bare copper(111), reaction RuO4 → RuO3* + O* at a full inhibitor layer of methanethiol (bound by MeSH → CH3S* + ½ H2; 6.1 per nm²), less one molecule per cell,, 1.48 nm² surface unit cell, gas-phase pressure of 10 Pa
functional: transition-state theory on optB88-vdW//r2SCAN+rVV10
remark: not checked against measurements; an unconfirmed saddle; the inhibitors move aside, over an unknown barrier; with estimated vibrations
Arrhenius E_a of the reaction from the adsorbed state at 250 °C: 0.98 eV
log10 k_fwd (k_fwd in s⁻¹, adsorbed reactant) at 250 °C: 3.8
log10 k_r (reverse reaction, k_r in s⁻¹) at 250 °C: 12.6
log10 of the site-normalised forward rate (s⁻¹) at 250 °C, reverse step neglected: 3.7

bare tungsten(110), reaction [C4H11O3P]* + Mo(CO)6 → [C4H11O3P]Mo(CO)5* + CO at a full inhibitor layer of butylphosphonic acid (bound by BuPO3H2 → PC4H10O3* + ½ H2; 5.4 per nm²), 1.48 nm² surface unit cell, gas-phase pressure of 10 Pa
functional: transition-state theory on optB88-vdW//r2SCAN+rVV10
remark: not checked against measurements; from a constrained structure, not a true saddle; with estimated vibrations
Arrhenius E_a of the reaction from the adsorbed state at 250 °C: 5.41 eV
log10 k_fwd (k_fwd in s⁻¹, adsorbed reactant) at 250 °C: -42.1
log10 of the reaction probability per surface collision at 250 °C: -53.0

amorphous HfO₂ with 6.7 OH/nm², reaction OH* + iPrOH → OiPr* + H2O (iPrOH = isopropanol), 1.19 nm² surface unit cell, gas-phase pressure of 10 Pa
functional: transition-state theory on HSE06-D3(BJ)//r2SCAN+rVV10
remark: r2SCAN+rVV10 missed its lab check on sticking probabilities; one patch of a glass that a learned potential made
Arrhenius E_a of the reaction from the adsorbed state at 250 °C: 0.49 eV
log10 k_fwd (k_fwd in s⁻¹, adsorbed reactant) at 250 °C: 8.0
log10 k_r (reverse reaction, k_r in s⁻¹) at 250 °C: 9.9
log10 of the reaction probability per surface collision at 250 °C: -0.1

amorphous Al₂O₃ with 7.2 OH/nm², reaction Mo(CO)6 → Mo(CO)5* + CO at a full inhibitor layer of trichloro(propyl)silane (bound by Si(nPr)Cl3 + H* → SiC3H7Cl2* + HCl; 2.7 per nm²), less one molecule per cell,, 1.11 nm² surface unit cell, gas-phase pressure of 10 Pa
functional: transition-state theory on rev-vdW-DF2//r2SCAN+rVV10
remark: not checked against measurements; an unconfirmed saddle; one patch of a glass that a learned potential made; the slab has a lower form; with estimated vibrations
Arrhenius E_a of the reaction from the adsorbed state at 250 °C: 1.51 eV
log10 k_fwd (k_fwd in s⁻¹, adsorbed reactant) at 250 °C: -2.8
log10 k_r (reverse reaction, k_r in s⁻¹) at 250 °C: 7.4
log10 of the reaction probability per surface collision at 250 °C: -13.8

TiN(111), with a full layer of O in the places of the next N, and H on one O in three, carrying the product of O-H* + RuO4 → O* and (RuO4·H)*, reaction RuO3(OH)* + H2 → RuHO2(OH)2*, 0.93 nm² surface unit cell, gas-phase pressure of 10 Pa
functional: transition-state theory on rev-vdW-DF2//r2SCAN+rVV10
remark: not checked against measurements; a structure isn't fully relaxed; includes a rearrangement of the surface; the adsorbed molecule has a nearly broken bond; the reference surface relaxed to a lower form
Arrhenius E_a of the reaction from the adsorbed state at 250 °C: 1.12 eV
log10 k_fwd (k_fwd in s⁻¹, adsorbed reactant) at 250 °C: 2.6
log10 of the site-normalised forward rate (s⁻¹) at 250 °C, reverse step neglected: 0.5

amorphous Ta2O5 with 4.7 OH per nm², reaction O-H* + HfCpCl3 → O-Hf(C5H5)Cl2* + HCl (HfCpCl3 = trichloro(cyclopentadienyl)hafnium), 1.27 nm² cell, gas at 10 Pa
functional: transition-state theory on HSE06-D3(BJ)//r2SCAN+rVV10
remark: r2SCAN+rVV10 missed its lab check on sticking probabilities; includes a surface proton's move; one patch of a glass that a learned potential made; other bonds change too; the slab has a lower form; with estimated vibrations
Arrhenius E_a of the reaction from the adsorbed state at 250 °C: 0.79 eV
log10 k_fwd (k_fwd in s⁻¹, adsorbed reactant) at 250 °C: 5.0

bare C54-phase TiSi₂(001), reaction C3H9Si* + H2O → C3H10Si + OH* at a full inhibitor layer of (dimethylamino)trimethylsilane (bound by SiMe3(NMe2) → SiC3H9* + C2H6N*; 1.3 per nm²), 1.57 nm² surface unit cell, gas-phase pressure of 10 Pa
functional: transition-state theory on rev-vdW-DF2//r2SCAN+rVV10
remark: r2SCAN+rVV10 missed its lab check on layers' densities and losses; the slab has a lower form; with estimated vibrations
Arrhenius E_a of the reaction from the adsorbed state at 250 °C: 0.42 eV
log10 k_fwd (k_fwd in s⁻¹, adsorbed reactant) at 250 °C: 8.2
log10 k_r (reverse reaction, k_r in s⁻¹) at 250 °C: 3.2
log10 of the reaction probability per surface collision at 250 °C: -2.2

bare ruthenium(0001), reaction CCTBA → C12H9Co2O6* + H* (by C-H scission; CCTBA = dicobalt hexacarbonyl tert-butylacetylene), 1.01 nm² surface unit cell, gas-phase pressure of 10 Pa
functional: transition-state theory on rev-vdW-DF2//r2SCAN+rVV10
remark: this method missed its lab check on sticking probabilities; the adsorbed molecule has a nearly broken bond
Arrhenius E_a of the reaction from the adsorbed state at 250 °C: 0.16 eV
log10 k_fwd (k_fwd in s⁻¹, adsorbed reactant) at 250 °C: 12.1